First-principles data

Calculations on Al2Zn2Se5 (No. 164) with SevenNet-l3i5+D3(BJ) (machine-learned potential) yield a bulk modulus of 38 GPa.
Calculations on HgRb2SiSe4 (No. 121) with PET-OMat-S (machine-learned potential) yield a bulk modulus of 18 GPa.
With MACE-MPA-0 (machine-learned potential), we obtain for In3PTe2 (No. 139) (remark: doubtful: it relaxed to a cell whose proportions differ from the given one's by over 8%) a bulk modulus of 37 GPa.
With PET-OMat-S (machine-learned potential), we obtain for Mg4STe3 (No. 8) a bulk modulus of 38 GPa.
With PET-OMAD-S (machine-learned potential), we obtain for ZnBaOTe (No. 186) a bulk modulus of 45 GPa.
With PBEsol, we obtain for Sr2LiNa3Se4 (No. 8) a bulk modulus of 32 GPa.
With vdW-DF-C09, we obtain for GaRuMg (No. 47) a bulk modulus of 106 GPa.
Calculations on Ni2Si3 (P63/mmc) with AM05 yield a bulk modulus of 176 GPa.
With SevenNet-0 (machine-learned potential), we obtain for HgPb2SSe2 (No. 156) a bulk modulus of 27 GPa.
With PBEsol, we obtain for Ca2La2Rh (P4/mmm) a bulk modulus of 37 GPa.
With r2SCAN, we obtain for GaCu2Mg (No. 225) a bulk modulus of 104 GPa.
With PBEsol, we obtain for Mn3FeNi2 (P4/mmm) (remark: doubtful: it relaxed to a cell whose proportions differ from the given one's by over 8%) a bulk modulus of 185 GPa.